Formula	Symmetry	System	Theory	Mean O 1s BE (HSE06 with a core hole) [eV]
monoclinic TiNbSbO6	Cc	element: O	HSE06, with a core hole and no reference	527.38
fresnoite-type K2V3O8	-	element: O	HSE06, with a core hole and no reference	528.36
monoclinic Nb2O5 (niobium pentoxide)	C2	-	HSE06, with a core hole and no reference	526.90